Computed values

1. ilmenite-type lithium metaniobate, P = 8 GPa: PBEsol lowest optical phonon frequency at Γ (imaginary shown as negative) 176.2 cm⁻¹
2. orthorhombic Co₄HfTiGe₄ (Cmmm): MACE-MPA-0 (machine-learned potential) lowest optical phonon frequency at Γ (imaginary shown as negative) 53.71 cm⁻¹
3. C11b tungsten silicide, -3.6% equibiaxial strain in (001), other strain components zero: PET-MAD-S 1.6 (machine-learned potential) lowest optical phonon frequency at Γ (imaginary shown as negative) 327.5 cm⁻¹
4. hexagonal Pt₄GeSi (P6̄): MACE-MPA-0 (machine-learned potential) lowest optical phonon frequency at Γ (imaginary shown as negative) -42.16 cm⁻¹